First-principles data

Cd₄Se₂STe (Pmm2, orthorhombic), under uniaxial strain of +3% in the [100] direction by r2SCAN meta-GGA (remark: doubtful) -> harmonic mean of the directional hole effective masses 0.267 m_0
Bi₂FeGaO₆ (R3, rhombohedral) by DFT (PBE) (remark: doubtful) -> harmonic mean of the directional hole effective masses 1.792 m_0
Pb₂BiTaO₆ (Amm2, orthorhombic) by DFT (PBEsol) -> harmonic mean of the directional hole effective masses 0.593 m_0
PbSn₃O₄ (Cm, monoclinic), at a pressure of 0.5 GPa by DFT-LDA -> harmonic mean of the directional hole effective masses 0.899 m_0
Hg₂PbS₂Se (I4̄m2, tetragonal) by DFT (PBE) -> harmonic mean of the directional hole effective masses 0.381 m_0, single-crystal elastic constant C11 57.42 GPa, single-crystal elastic constant C12 27.79 GPa, single-crystal elastic constant C13 37.48 GPa, single-crystal elastic constant C33 50.55 GPa
CdHgZn₂S₄ (P3m1, trigonal) by DFT (PBEsol) -> harmonic mean of the directional hole effective masses 0.304 m_0, modulus of rigidity (Hill average) 22.76 GPa, VRH Young's modulus 61.36 GPa, single-crystal elastic constant C11 94.29 GPa, single-crystal elastic constant C12 52.39 GPa
AlGa₂N₃ (I4̄m2, tetragonal) by DFT (PBEsol) -> harmonic mean of the directional hole effective masses 0.481 m_0
Li₂SbBiO₆ (R3, rhombohedral) by RPBE (remark: doubtful) -> harmonic mean of the directional hole effective masses 4.259 m_0
zinc-blende BeS (F-43m) by r2SCAN meta-GGA -> harmonic mean of the directional hole effective masses 0.467 m_0
Ga₄AlP₄As (Imm2, orthorhombic), under biaxial strain of +1.6% in the (001) plane by PW91 -> harmonic mean of the directional hole effective masses 0.212 m_0
Hf₂SnPtS₈ (P2/m, monoclinic), under uniaxial strain of -2.4% in the [100] direction by PBE+D3(BJ) -> harmonic mean of the directional hole effective masses 0.672 m_0, energy relative to the unstrained structure 5.482 meV atom⁻¹, uniaxial stress σ (positive in tension) -3.412 GPa
TaNb₃N₄ (C2, monoclinic), [100]–[001] shear strain: +1.5% by rVV10 (remark: doubtful: the k-points may have missed a band edge, or a crossing of bands) -> harmonic mean of the directional hole effective masses 0.831 m_0
ZnGe₂HfO₅ (P3m1, trigonal) by DFT-LDA -> harmonic mean of the directional hole effective masses 0.743 m_0
ZrHfO4 (P21/c) by DFT (PBEsol) (remark: doubtful) -> harmonic mean of the directional hole effective masses 2.112 m_0
BaS₂ (C2/c, monoclinic) by AM05 (remark: doubtful) -> harmonic mean of the directional hole effective masses 1.498 m_0
Cd₃Sn₃SSe₅ (P3m1, trigonal) by DFT (PBE) (remark: doubtful) -> harmonic mean of the directional hole effective masses 0.721 m_0
PbSe, nanosheet, strained +1% along both in-plane axes by DFT-LDA -> harmonic mean of the directional hole effective masses 0.108 m_0, energy relative to the unstrained structure 2.525 meV atom⁻¹, average in-plane stress (tensile positive) 0.859 N/m
W₄SeTe₇ (P3m1, trigonal) by DFT-LDA -> harmonic mean of the directional hole effective masses 1.119 m_0
Sc₅GaN₆ (P2/m, monoclinic) by DFT (PBEsol) (remark: doubtful: the gap is so narrow that the bands may be inverted) -> harmonic mean of the directional hole effective masses 0.357 m_0
SnO₂, nanosheet, uniaxial strain ε_yy = +2%, y in-plane and ⊥ shortest lattice vector by vdW-DF2 (remark: doubtful) -> harmonic mean of the directional hole effective masses 4.195 m_0
ScTaO₄ (I4̄m2, tetragonal), under uniaxial strain of -3% in the [100] direction by AM05 -> harmonic mean of the directional hole effective masses 1.859 m_0, energy relative to the unstrained structure 11.59 meV atom⁻¹, uniaxial stress σ (positive in tension) -9.388 GPa
Sn2Pb2SSe3 (Pm) by rev-vdW-DF2 -> harmonic mean of the directional hole effective masses 0.350 m_0
Ge₂Si₃O₁₀ (C2, monoclinic) by DFT (PBE) -> harmonic mean of the directional hole effective masses 2.354 m_0
Ba₃Ti₂SnO₉ (Cmmm, orthorhombic) by r2SCAN meta-GGA (remark: doubtful) -> harmonic mean of the directional hole effective masses 1.240 m_0